DFT results

We ran PBEsol on AlCMo in P4/nmm (with the lattice vectors of NbAlC) and found that its density of electronic states g(E) within roughly 0.2 eV on either side of the Fermi level is 0.500 states/eV per atom, its Drude ħω_p (rms average over x, y and z) is 6.002 eV, its ω_p (basal plane) is 7.160 eV, its Drude ħω_p (c-axis component) is 2.352 eV, its direction-averaged resistivity scaling figure of merit (ρ_0λ) is 8.931 10⁻¹⁶ Ω m² and its basal-plane ρλ is 6.386 10⁻¹⁶ Ω m².